| compound | method | remark | result |
|---|---|---|---|
| BaHfN2 (001)/strontium cyanamide (01-12) | r2SCAN+rVV10 | - | work of separation 0.71 J/m²; shortest distance across 2.74 Å; interface dipole -0.94 eV |
| Mo(110) on Si3N4(0001) (α-silicon nitride structure) | r2SCAN+rVV10 | this method failed its lab check | work of separation 2.78 J/m²; work of adhesion (at most twice the metal's surface energy) 2.78 J/m²; contact angle 100 degrees |
| silver phosphate (110)/barium zirconate (110) | r2SCAN+rVV10 | - | work of separation 1.52 J/m²; shortest distance across 2.07 Å; interface dipole -0.46 eV |
| I-43d Y2C3(110) on Pnma Cr3C(010) | r2SCAN+rVV10 | - | work of separation 4.07 J/m²; shortest distance across 1.87 Å; contact potential -1.94 eV |
| antimony (0001)/corundum-type alumina (0001) | r2SCAN+rVV10 | this method failed a lab check: a work of adhesion's change between two substrates | work of separation 0.43 J/m²; work of adhesion (at most twice the metal's surface energy) 0.43 J/m² |
| molybdenum mononitride (11-20)/tantalum pentoxide (100) | r2SCAN+rVV10 | this method failed a lab check: work of separation | work of separation 2.56 J/m² |
| P-3m1 PtSe2(0001) on Cmcm HfSi2(001) | r2SCAN+rVV10 | - | work of separation 0.77 J/m²; shortest distance across 2.23 Å; contact potential 0.49 eV |
| Cu3Au (111)/anatase-type titanium dioxide (001) | r2SCAN+rVV10 | this method failed a lab check: a work of adhesion's change between two substrates | work of separation 0.98 J/m²; work of adhesion (at most twice the metal's surface energy) 0.98 J/m²; contact angle 113 degrees |
| Rb2HgO2 (101)/yttrium orthovanadate (100) | r2SCAN+rVV10 | - | work of separation 0.52 J/m²; shortest distance across 2.14 Å; interface dipole -2.36 eV |
| tantalum borate (100)/cubic zirconia (111) | r2SCAN+rVV10 | - | work of separation 1.34 J/m²; shortest distance across 1.87 Å; interface dipole 1.39 eV |
| LaMg2 (100)/iridium oxide (110) | r2SCAN+rVV10 | - | work of separation 4.62 J/m²; shortest distance across 1.96 Å; contact potential -3.06 eV |
| Ag3Sn (100)/strontium pyroborate (100) | r2SCAN+rVV10 | this method failed a lab check: work of separation | work of separation 0.58 J/m² |
| BaAg2 (011)/Ni3Ge (100) | r2SCAN+rVV10 | - | work of separation 2.43 J/m²; shortest distance across 2.55 Å; contact potential -2.76 eV |
| P63/mmc V2GaC(10-10) on F-43m InAs(110) | r2SCAN+rVV10 | this method failed a lab check: work of separation | work of separation 1.03 J/m² |
| P63/m AcBr3(10-10) on Cmce P(010) | r2SCAN+rVV10 | - | work of separation 0.16 J/m²; shortest distance across 3.30 Å; interface dipole 0.09 eV |
| bismuth germanate (100)/Zn3Mo2O9 (001) | r2SCAN+rVV10 | - | work of separation 0.75 J/m²; shortest distance across 1.81 Å; interface dipole 0.71 eV |
| Co2FeAl (110)/neodymium diselenide (100) | r2SCAN+rVV10 | this method failed a lab check: work of separation | work of separation 1.59 J/m² |
| Pnnm CrB4(100) on F-43m AlSb(110) | r2SCAN+rVV10 | this method failed a lab check: work of separation | work of separation 2.67 J/m² |
| bilayer CrAgP2S6 | r2SCAN+rVV10 | this method failed a lab check: work of separation | work of separation 0.25 J/m² |
| SrMg2N2 (0001)/xenon (100) | r2SCAN+rVV10 | - | work of separation 0.15 J/m²; shortest distance across 3.47 Å; interface dipole 0.37 eV |
| W(110) on NbB(010) (CrB structure) | r2SCAN+rVV10 | - | work of separation 5.18 J/m²; work of adhesion (at most twice the metal's surface energy) 5.18 J/m²; contact angle 71 degrees; spacing 2.29 Å |
| lead selenide (100)/Zr2N2S (0001) | r2SCAN+rVV10 | - | work of separation 0.60 J/m²; shortest distance across 2.71 Å; interface dipole -0.42 eV |
| barium (110)/tungsten carbide-type tantalum nitride (10−10) | r2SCAN+rVV10 | this method failed its lab check | work of separation 1.86 J/m²; work of adhesion (at most twice the metal's surface energy) 0.80 J/m²; contact angle 0 degrees |
| P-6m2 InSe(0001) on Fm-3m CaF2(111) | r2SCAN+rVV10 | - | work of separation 0.29 J/m²; shortest distance across 3.38 Å; interface dipole -0.06 eV |